Calculated properties

* free-standing ZrO₂ slab (parent phase: antipolar orthorhombic Pbca, orientation: (010), cation layers: 6), Miller indices referred to a 10.1 × 5.3 × 5.1 Å cell, clean surface: r2SCAN+rVV10 (remark: not checked against measurements) mean cation Bader charge in cation layer 1 (counted from the surface, mean of both faces) 2.59 e, mean cation Bader charge in cation layer 2 (counted from the surface, mean of both faces) 2.67 e, mean cation Bader charge in cation layer 3 (counted from the surface, mean of both faces) 2.68 e
* freestanding (112)-oriented tetragonal HfO₂ (P42/nmc) thin film with a thickness of 8 cation layers, Miller indices referred to a 3.6 × 3.6 × 5.2 Å cell, NH substituted for O, 1 per 36 Å² surface cell on each side: r2SCAN+rVV10 (remark: not checked against measurements; it may have no barrier to the lower form; only metastable) mean cation Bader charge in cation layer 1 (counted from the surface, mean of both faces) 2.57 e, mean cation Bader charge in cation layer 2 (counted from the surface, mean of both faces) 2.64 e, mean cation Bader charge in cation layer 3 (counted from the surface, mean of both faces) 2.68 e, mean cation Bader charge in cation layer 4 (counted from the surface, mean of both faces) 2.67 e
* a free-standing (111) film of 8 cation layers cut from monoclinic (P21/c) Hf0.5Zr0.5O2, Hf and Zr in alternate planes, with 4 × (O replaced by 2 F) on each face per 49 Å² cell: r2SCAN+rVV10 (remark: not checked against measurements) mean cation Bader charge in cation layer 1 (counted from the face with the higher vacuum level) 2.74 e, mean cation Bader charge in cation layer 2 (counted from the face with the higher vacuum level) 2.67 e, mean cation Bader charge in cation layer 3 (counted from the face with the higher vacuum level) 2.66 e, mean cation Bader charge in cation layer 4 (counted from the face with the higher vacuum level) 2.66 e, mean cation Bader charge in cation layer 5 (counted from the face with the higher vacuum level) 2.66 e, mean cation Bader charge in cation layer 6 (counted from the face with the higher vacuum level) 2.66 e